Calculated properties

Sc2Hf3Ge4 [P2_1/c, #14] was studied in r2SCAN, from the optical spectrum, where its plasma energy of the free electrons equals 2.29 eV.
PrNdSb2 [R-3m, #166] was studied in r2SCAN, from the optical spectrum, where its plasma energy of the free electrons equals 2.31 eV.
Within r2SCAN, from the optical spectrum, V13Re2 [P-1] is found to have a plasma energy of the free electrons of 4.91 eV.
Ta6RhAu [Pm-3] was studied in r2SCAN, from the optical spectrum, where its plasma energy of the free electrons equals 3.16 eV.
Within r2SCAN, from the optical spectrum, beta-MoB2 [R-3m, #166] is found to have a plasma energy of the free electrons of 6.28 eV.
Zr2PtSi2 [C2/m, #12] was studied in r2SCAN, from the optical spectrum, where its plasma energy of the free electrons equals 2.88 eV.
NaCl-type InAs was studied in r2SCAN, from the optical spectrum, where its plasma energy of the free electrons equals 6.75 eV.
L12 Ni3Si was studied in r2SCAN, from the optical spectrum, where its plasma energy of the free electrons equals 1.99 eV.
TlSn3Te4 [Cmmm, #65] was studied in r2SCAN, from the optical spectrum, where its plasma energy of the free electrons equals 3.64 eV.
ErNiAl4 [Cmcm] was studied in r2SCAN, from the optical spectrum, where its plasma energy of the free electrons equals 4.41 eV.
Ba2SnBi2 [Immm, #71] was studied in r2SCAN+rVV10, from the optical spectrum, where its plasma energy of the free electrons equals 3.17 eV.
Within r2SCAN, from the optical spectrum, DyNi6Si4 [P-6m2, #187] is found to have a plasma energy of the free electrons of 3.50 eV.
Hg4In5Te [R-3m, #166] was studied in r2SCAN+rVV10, from the optical spectrum, where its plasma energy of the free electrons equals 6.46 eV.
BaIrIn4 [Pmma, #51] was studied in r2SCAN, from the optical spectrum, where its plasma energy of the free electrons equals 3.38 eV.
Pt5Cu2Sn [Pbam] was studied in r2SCAN, from the optical spectrum, where its plasma energy of the free electrons equals 4.02 eV.
Within r2SCAN, from the optical spectrum, Rb3Cd4 [Cmcm, #63] is found to have a plasma energy of the free electrons of 2.82 eV.